Calculated properties

PBEsol predicts that Au3AgFr4S4 (C2/m) has a mean electronic relative permittivity of 4.620 and a long-wavelength refractive index (mean over directions) of 2.149.

r2SCAN+D3(BJ)-ATM predicts that β-TiAl2O5 (Cmcm) (biaxially strained by +1.5% in the (100) plane) has a mean electronic relative permittivity of 3.859 and a long-wavelength refractive index (mean over directions) of 1.964. Measurements on unstrained TiAl2O5 (Cmcm) find a refractive index of 2.06 (at 589 nm, greatest principal value).

PBEsol predicts that MgSc2HfO6 (R3) has a mean electronic relative permittivity of 4.429, a long-wavelength refractive index (mean over directions) of 2.105 and a birefringence (extraordinary less ordinary index) of -0.070.

r2SCAN gives PbKF3 (Pmmn) a mean electronic relative permittivity of 2.461 and a long-wavelength refractive index (mean over directions) of 1.569.

PBEsol gives BaScGeF (P4/nmm) (+2% biaxial strain in the (110) plane) (remark: doubtful) a mean electronic relative permittivity of 9.269 and a long-wavelength refractive index (mean over directions) of 3.045.

PBEsol gives Zn4SSeTe2 (I-42m) (remark: doubtful) a mean electronic relative permittivity of 8.115, a mean lattice thermal conductivity at 300 K of 10.47 W/(m K), a lattice thermal conductivity across the c axis at 300 K of 10.88 W/(m K), a lattice thermal conductivity along the c axis at 300 K of 9.642 W/(m K), a mean lattice thermal conductivity at 300 K with a single isotope of each element of 10.84 W/(m K) and a long-wavelength refractive index (mean over directions) of 2.849.

PBEsol predicts that GaAl2As2Sb (I-4m2) (remark: doubtful) has a mean electronic relative permittivity of 12.47, a mean lattice thermal conductivity at 300 K of 28.36 W/(m K), a lattice thermal conductivity across the c axis at 300 K of 31.00 W/(m K), a mean lattice thermal conductivity at 300 K with a single isotope of each element of 28.74 W/(m K) and a long-wavelength refractive index (mean over directions) of 3.531.

HLE16 predicts that ZnAgAsO4 (I-4) (+1.5% (001) biaxial strain, out-of-plane dimension fixed) has a mean electronic relative permittivity of 2.711, a long-wavelength refractive index (mean over directions) of 1.646 and a birefringence (extraordinary less ordinary index) of -0.048.